{"compound": "wurtzite AlN", "space_group": "P63mc", "system": "Pd on Al's site, net spin 3 μB at charge 0 and 2 μB at charge -1", "method": "HSE", "remark": "such values missed their lab check", "lattice relaxation energy in charge state 0, starting from the relaxed structure of charge state -1 [eV]": 0.56, "Huang–Rhys factor for lattice relaxation after the charge-state change -1 → 0, evaluated in charge state 0": 7.9, "energy of the effective phonon mode at charge 0, 1D configuration coordinate for the 0/-1 transition [meV]": 59, "lattice relaxation energy in charge state -1, starting from the relaxed structure of charge state 0 [eV]": 0.58, "Huang–Rhys factor for lattice relaxation after the charge-state change 0 → -1, evaluated in charge state -1": 8.2, "energy of the effective phonon mode at charge -1, 1D configuration coordinate for the 0/-1 transition [meV]": 59}
{"compound": "H₂O* dissociation into OH* + H* on the Ru(10-15) surface at an acac coverage of 1.8 nm⁻²", "system": "1.69 nm² cell, acac: acetylacetonate", "method": "harmonic transition-state theory on r²SCAN+rVV10//rev-vdW-DF2", "remark": "the same calculation in rev-vdW-DF2 missed its lab check on clean surfaces' barriers; any barrier to entering the layer is left out", "log10(reaction probability per collision from the gas) at 300 °C, site blocking by the layer ignored": -0.5}
{"compound": "interstitial Ag atom in organosilicate glass (SiCOH) with CH3:Si = 1:1", "system": "net charge +2, Fermi energy at midgap, cell average over ground-state sites", "method": "r²SCAN", "remark": "not checked against measurements; the glass is a bond-switching model", "E_sol (ref. bulk Ag) [eV]": 6.38, "solution energy referenced to the isolated Ag atom [eV]": 3.51}
{"compound": "Al₃Pt₂", "space_group": "P-3m1", "system": "isolated [2-1-10] wire in vacuum, 1.18 nm in diameter,, 29 atoms per unit cell, composition Al₁₇Pt₁₂, T = 300 K, transport along the wire axis", "method": "r²SCAN", "remark": "not checked against measurements; partly reconstructed from the ideal cut", "Sharvin conductance [G₀]": 5.43, "G_ballistic/A [×10¹⁵ S/m²]": 0.383, "ballistic conductance per area normalized to the bulk value": 0.792, "relative conductivity σ/σ_bulk (constant-τ approximation, same τ for both)": 0.382}
{"compound": "initially bare GaAs(110), after adsorbing 1.5 F per nm²", "system": "1.35 nm² cell", "method": "r²SCAN+rVV10", "remark": "a rebuilt layer, which a real surface needn't reach", "number of broken back bonds per cell": 4}
{"compound": "SiCHCH₂* dissociating to CH₂CH* + Si* on Al/Cu-terminated η2-CuAl(001) (b < c < a)", "method": "RPBE//rev-vdW-DF2", "remark": "not checked against measurements", "energy change of the surface reaction, each species adsorbed on its own [eV]": -0.23}
{"compound": "amorphous In-Zn oxide (In:Zn = 1:1)", "system": "O atom (bonded to 3 In and 1 Zn; 2.14 Å from the defect) at an O vacancy with one H 3.4 Å away (charge -1; as H on metal; the missing O was bonded to 3 In and 1 Zn; the metals nearest to the vacant site are Zn at 1.6 Å, In at 1.9 Å, In at 1.9 Å, In at 2.8 Å and In at 3.4 Å)", "method": "r²SCAN", "remark": "such values missed their lab check; a learned potential made the glass; it may ionize in a larger cell; metals trap two of the electrons, and in HSE06 such forms are almost never as stable as charge +1", "¹⁷O quadrupole coupling C_Q (eQV_zz/h) [MHz]": 3.46, "asymmetry ηQ of the quadrupole coupling tensor": 0.47}
{"compound": "5-fold site on the GaF₃(01-12) surface", "system": "reaction Ga* + 3 F* + 3 Hacnac(g) → Ga vacancy + Ga(acnac)3(g) + 3 HF(g) (acnac = 4-iminopent-2-en-2-olate) at a top Ga atom (originally bonded to 5 F), simulation cell with a 2.01 nm² cross-section parallel to the surface", "method": "rev-vdW-DF2//r²SCAN+rVV10", "remark": "r2SCAN+rVV10 missed its lab check on which materials etch", "overall reaction energy per atom removed [eV]": 3.22}
{"compound": "pristine (110) face of RuO₂", "system": "ordered monolayer of C6H6O (R-OH → RO* + H*, R = phenyl, H* on a surface anion), surface density 2.55 molecules per nm², 1 in each cell", "method": "optB88-vdW on rev-vdW-DF2 geometries", "remark": "this kind of calculation missed its lab check; r2SCAN+rVV10's magnetism here may be an artefact; such changes were mostly too negative; noisy by about 0.05 eV; without spin, though the layer may be magnetic", "work function shift relative to the uncoated surface [eV]": -0.79}
{"compound": "monoclinic HfO₂(001) hydroxylated to 7.6 bridged OH groups/nm²", "system": "Mo atom (bonded to 6 F, and to O of the surface) of intact adsorbed MoF6, adsorbed at a surface density of 0.95 × 10¹⁴ per cm²", "method": "PBEsol ΔSCF on r²SCAN+rVV10 geometries", "remark": "its lab check passed, but had no case like this; its calibration, in a metal, may not carry over; at best metastable, as a reacted form is lower; less sure, as electrons probably drifted into a level that the hole pulls down; functionals disagree widely; less sure for a transition metal in a compound", "Mo 3d5/2 core ionization energy (relative to the vacuum level of the surface with no adsorbate, calibrated using one experimental peak) [eV]": 239.15}
{"compound": "interfacial Si vacancy (V_Si) at SiO₂/Si(001), model 3", "system": "site coordinated to 4 Si in the Si layer, 7.6 Å from interface 1, Fermi level at the top of the Si valence band, with respect to elemental Si", "method": "HISS", "remark": "one site in one model; not checked against measurements", "formation energy (q = +2) [eV]": 4.25, "formation energy (q = +1) [eV]": 4.11, "formation energy (q = 0) [eV]": 4.56, "formation energy (q = -1) [eV]": 5.39, "formation energy (q = -2) [eV]": 6.70}
{"compound": "amorphous InGaZnO_x (In/Ga/Zn molar ratio 2/1/1)", "system": "O atom (bonded to 2 In and 2 Zn; 3.19 Å from the defect) at interstitial H (charge +1; as a hydroxyl; nearest metals Zn at 2.5 Å, In at 2.5 Å, Ga at 2.7 Å, In at 2.7 Å and In at 2.9 Å)", "method": "r²SCAN", "remark": "such values missed their lab check; a learned potential made the glass; includes a lasting rearrangement of the glass", "¹⁷O quadrupole coupling C_Q (eQV_zz/h) [MHz]": 2.32, "asymmetry ηQ of the quadrupole coupling tensor": 0.73}
{"compound": "4H-SiC with SiO₂ films on its polar faces (model 4)", "system": "regular C-C bond with added NH (charge +1; spin moment 1 μB; 0.1 Å into the 4H-SiC from the interface at the Si face (0001) of 4H-SiC; nearest its centre are C at 0.8 Å, N at 0.9 Å and H at 1.3 Å) in a stack", "method": "PBEsol on HSE06 geometries", "remark": "atoms' shifts narrowly missed their lab check; one small model of the interface; a bond of the stack has broken; the named bond stays whole, and another breaks", "defect-induced initial-state Si 2p core-level shift for one atom 3.8 Å from the defect center [eV]": 0.54, "defect-induced initial-state Si 2p core-level shift for one atom 4.2 Å from the defect center [eV]": 0.53}
{"compound": "non-crystalline In-Zn oxide of metal composition In:Zn = 1:2", "system": "84 O atoms, quenched structure 7, no defects", "method": "r²SCAN", "remark": "not checked against measurements; a learned potential made the glass", "initial-state O 1s core-electron binding energy (CEBE) relative to the mean of all O atoms, averaged across the 7 with bonds to 4 Zn [eV]": -0.01}
{"compound": "cubic ZnSe", "system": "fluorine dopant on a selenium site (F_{Se}), defect charge +1, F relaxes away from the ideal site", "method": "r²SCAN", "remark": "rough, as a distortion around the defect is nearly unstable", "smallest eigenvalue of the on-site force-constant matrix of F [eV/Å²]": 1.4, "F self-force constant in the principal direction of intermediate stiffness [eV/Å²]": 3.1, "F self-force constant along the stiffest principal axis [eV/Å²]": 7.4}
{"compound": "a 6-layer stack of MoS2 in AbA BcB CaC BcB CaC BcB stacking", "system": "sites lettered from the bottom, anions in capitals", "method": "HSE06-D3(BJ) on r²SCAN+rVV10 geometries", "remark": "not checked against measurements", "electrostatic potential difference (vacuum above minus vacuum below) [mV]": -51.0, "vertical 2D polarization (up is positive) [pC/m]": -0.452}
{"compound": "Mo", "space_group": "Im-3m", "system": "randomly distributed Cl_Mo substitutional defects, defect-to-lattice-site ratio 3.0:100", "method": "GGA-PBEsol", "shortest Cl–Cl distance [Å]": 2.72, "minimum Cl–Mo nearest-neighbor distance [Å]": 2.34, "shortest Mo–Mo distance [Å]": 2.61}
{"compound": "SiMe3(NHSiMe3) adsorbed on fluorinated bixbyite Y2O3(111), with 3.1 bridging F per nm²", "system": "coverage 0.52 per nm², intact", "method": "r²SCAN+rVV10", "net charge of the adsorbed species by Bader partitioning [e]": 0.00, "VL shift upon adsorption [eV]": -0.37}
{"compound": "Ni₂Si", "space_group": "Pnma", "system": "bound Ar–vacancy pair, with the vacancy on the Ni site,, lowest among symmetry-inequivalent Ni sites, Ar coordinated by 10 Ni + 6 Si, incl. vacancy formation, μ(Ar) from gaseous Ar, μ(Ni) from elemental Ni", "method": "r²SCAN", "remark": "not checked against measurements", "energy of solution ΔE_sol (ZPE not included) [eV]": 9.24, "ZPE-corrected solution energy [eV]": 9.29}
{"compound": "F-terminated amorphous Al₂O₃ (7.2 F nm⁻²)", "system": "surface Al atom (bonded to F and 3 O; 1.5 Å below the adsorbate-free surface's top heavy atom) beside reacted SiHCl3 (split into Cl2HSi (on O) and Cl (on Al)), adsorbed at a surface density of 0.90 × 10¹⁴ per cm²", "method": "HSE06 ΔSCF on r²SCAN+rVV10 geometries", "remark": "its lab check passed, but had no case like this; one small patch, and a learned potential made the glass; the surface is metastable, as it has a lower form; its calibration, in a metal, may not carry over; other products may be lower", "Al 2p3/2 core ionization energy (relative to the vacuum level of the surface with no adsorbate, calibrated using one experimental peak) [eV]": 81.02}
{"compound": "C₂H₆* on Al-terminated NiAl(100)", "method": "rev-vdW-DF2", "remark": "this method missed its lab check", "binding energy to the surface (negative if bound) [eV]": -0.18, "reaction energy of formation from gaseous CH₄ and gaseous H₂ [eV]": 0.53}
{"compound": "SiO₂(101) surface (α-cristobalite) bearing 4.9 OH/nm² as single silanols", "system": "reaction O-Mo(NtBu)2(NMe2)* + H2O → O-Mo(NtBu)(NHtBu)(NMe2)(OH)* (addition across a double bond; following O-H* + Mo(NtBu)2(NMe2)2 → O-Mo(NtBu)2(NMe2)* + HNMe2; the grafted Mo is bonded to one O of the surface), cell cross-section 1.63 nm² parallel to the surface", "method": "transition-state theory on r²SCAN+rVV10", "remark": "not checked against measurements", "log10 of the gas-surface reaction rate in s⁻¹ per free site at a reactant gas pressure of 1 Torr and 200 °C": 4.8, "log10 of the gas-surface reaction rate in s⁻¹ per free site at a reactant gas pressure of 1 Torr and 300 °C": 4.3, "log10 of the gas-surface reaction rate in s⁻¹ per free site at a reactant gas pressure of 1 Torr and 400 °C": 3.9, "log k (base 10, s⁻¹) referenced to the adsorbed state, T = 100 °C": 7.3, "log k (base 10, s⁻¹) referenced to the adsorbed state, T = 200 °C": 8.4, "log k (base 10, s⁻¹) referenced to the adsorbed state, T = 300 °C": 9.1}
{"compound": "cleavage of SiH₂Cl₂* into SiH₂Cl* and Cl* on CsCl-structured RuSi(110) with Ru/Si termination and 7.2 preadsorbed Cl per nm²", "system": "0.97 nm² of surface per periodic cell", "method": "optB88-vdW//rev-vdW-DF2", "remark": "the same calculation in rev-vdW-DF2 missed its lab check on clean surfaces' barriers; the layer rearranges into a higher form than its reference, and a lower one may exist; the saddle has no imaginary mode on a rigid slab; the surface itself rearranges; the saddle is mainly another motion than the bond's breaking", "Ea from the adsorbed reactant [eV]": 0.66}
{"compound": "one S atom on free-standing pristine graphene", "system": "at the transition state for passing through", "method": "r²SCAN+rVV10", "remark": "bonds of the sheet break open", "total magnetization [Bohr magnetons]": 0.00}
{"compound": "layered hexagonal (held flat) Zn0.67Mg0.33O with uncompensated vacancies on 4.17% of the O sites", "system": "zero external stress, random alloy modelled by one Zn₃₂Mg₁₆O₄₆ SQS", "method": "r²SCAN+rVV10", "remark": "not checked against measurements", "total energy relative to the wurtzite structure [meV per formula unit]": 55.3}
{"compound": "non-crystalline In-Ga oxide of metal composition In:Ga = 1:1", "system": "O atom (bonded to 2 In and 1 Ga; 3.08 Å from the defect) at interstitial H (charge -1; as a hydroxyl; nearest metals Ga at 2.3 Å, Ga at 2.5 Å, In at 2.5 Å, In at 3.2 Å and In at 3.2 Å)", "method": "HSE06 on r²SCAN geometries", "remark": "such values missed their lab check; a learned potential made the glass; metals trap two of the electrons, and in HSE06 such forms are almost never as stable as charge +1; includes a lasting rearrangement of the glass", "¹⁷O quadrupole coupling C_Q (eQV_zz/h) [MHz]": 6.02}
{"compound": "ionization equilibrium [TeO(HO₂)₂(OH)₃]⁻ ⇌ H⁺ + [TeO₂(HO₂)₂(OH)₂]²⁻ in water", "system": "ligand, in any protonation state: peroxide", "method": "r²SCAN-D4/SMD//B3LYP-D4 with no outer waters and a literature proton hydration energy", "remark": "the same calculation in ωB97M-V/SMD missed its lab check; the method's mean absolute error on like measurements is 4.0 log units", "acid ionization constant (pK_a) at 25 °C": 10.8}
{"compound": "hydroxylated wurtzite ZnO(0001) (5.6 bridging OH/nm²)", "system": "surface O atom (bonded to 2 H and Zn; donating an H bond to F, donating an H bond to O; 0.5 Å above the adsorbate-free surface's top heavy atom) beside intact adsorbed MoF6, adsorbed at a surface density of 0.92 × 10¹⁴ per cm²", "method": "r²SCAN ΔSCF on r²SCAN+rVV10 geometries", "remark": "its lab check passed, but had no case like this; the slab has an unscreened polarization field; partly dissociated, with a bond stretched by over 18%; the slab's own field lowers the top's lines by roughly 0.2 eV against the substrate's; a bond of the surface opens", "O 1s core ionization energy (relative to the vacuum level of the surface with no adsorbate, calibrated using one experimental peak) [eV]": 536.07, "O 1s binding energy shift relative to the substrate peak [eV]": 2.79, "O 1s core-level shift excluding final-state screening, relative to the same line of the substrate [eV]": 0.91}
{"compound": "monoclinic (P21/c) Hf0.5Zr0.5O2 with Ce on 12.5% of the cation sites", "system": "clamped to the polar phase's (001) plane at +2% biaxial strain, in its own lowest orientation, one quasi-random Hf14Zr14Ce4O64 cell", "method": "r²SCAN", "remark": "not checked against measurements", "relative energy with respect to the ferroelectric Pca2_1 film [meV per formula unit]": -60.8}
{"compound": "BiSbTe3", "space_group": "P2/m", "system": "Ti on Bi's site, an ordered alloy", "method": "r²SCAN+rVV10", "nearest-neighbour Ti–Te distance, charge state +1 [Å]": 2.82, "off-centre displacement of the Ti atom at charge +1 [Å]": 0.26, "nearest-neighbour Ti–Te distance, charge state 0 [Å]": 2.84, "off-centre displacement of the Ti atom at charge 0 [Å]": 0.22}
{"compound": "pristine aluminum (111) substrate", "system": "surface Al atom (bonded to 6 Al, and to C of the adsorbate; 0.6 Å above the adsorbate-free surface's top heavy atom; one of 2 alike) beside the adsorbed product of the step AlMe2* → AlMe* + Me* (earlier: AlMe3 monomer dissociates at its bond to Me), adsorbed at a surface density of 0.91 × 10¹⁴ per cm²", "method": "r²SCAN+rVV10", "remark": "the product may have lower forms", "smallest bond length d(Al–Al) [Å]": 2.87, "d_max(Al–Al) [Å]": 2.91, "distance from surface Al to the bonded C atom of the adsorbate [Å]": 2.01}
{"compound": "rutile SnO₂", "space_group": "P4₂/mnm", "system": "lanthanum dopant on a tin site (La_{Sn}), net charge -1 per defect, number density 1 x 10^20/cm^3, scattering by free charge carriers excluded", "method": "r²SCAN + T-matrix and Boltzmann transport", "remark": "this method missed its lab check on dopants that give free carriers; the defect's scattering is probably a little low", "mean inverse phonon lifetime at 1.5 THz from defect-induced force-constant changes alone [ns⁻¹]": 8.0, "mean inverse phonon lifetime at 2 THz from defect-induced force-constant changes alone [ns⁻¹]": 18, "mean inverse phonon lifetime at 3 THz from defect-induced force-constant changes alone [ns⁻¹]": 81, "mean inverse phonon lifetime at 4 THz from defect-induced force-constant changes alone [ns⁻¹]": 85, "mean inverse phonon lifetime at 6 THz from defect-induced force-constant changes alone [ns⁻¹]": 130, "mean inverse phonon lifetime at 8 THz from defect-induced force-constant changes alone [ns⁻¹]": 100}